InGaZnO4 with an amorphous structure, In atom (neighbours O at 2.05, 2.07, 2.10, 2.28 and 2.48 Å; nearest metal Zn at 3.26 Å; 3.89 Å from the defect) at an O vacancy (charge +1; the missing O was bonded to 1 Ga and 3 Zn; nearest metals Zn at 1.8 Å, Zn at 1.9 Å, Zn at 2.6 Å, Ga at 3.0 Å and In at 3.4 Å)
functional: DFT (r2SCAN)
remark: not checked against measurements; a learned potential made the glass; this method's Ga and In couplings were 30 to 70% too small in two measured radicals; the isotropic part lacks core polarization; this form is never the stable one in HSE06
isotropic ¹¹⁵In hyperfine coupling: 54.6 MHz
principal ¹¹⁵In hyperfine value (smallest in size): 53.2 MHz
principal ¹¹⁵In hyperfine value (middle in size): 54.2 MHz
principal ¹¹⁵In hyperfine value (largest in size): 56.2 MHz